We ran DFT (PBEsol) on CsZnScS3 in Cmcm and found that its IR intensity of the strongest mode is 1053 km/mol per formula unit, its total IR intensity per unit volume is 17.90 km/mol per Å³, its ratio of strongest-line to total infrared intensity (I_max/I_tot) is 41 % and its highest Γ-point phonon frequency without LO–TO splitting is 343 cm-1.